Calculated properties

Within LDA, a substitutional Fe impurity at the Ni site (FeNi) (site 2 of 2) in Al4CuNi2 (C2/m) (25% Fe) (remark: doubtful) is found to have a N(E) within ~0.4 eV of E_F of 0.345 states/eV per atom.
Within r²SCAN, a neutral vacant Ge site (VGe) in La8Ge3Se5 (R-3m) (32-atom cell) is found to have a N(E) within ~0.4 eV of E_F of 0.416 states/eV per atom.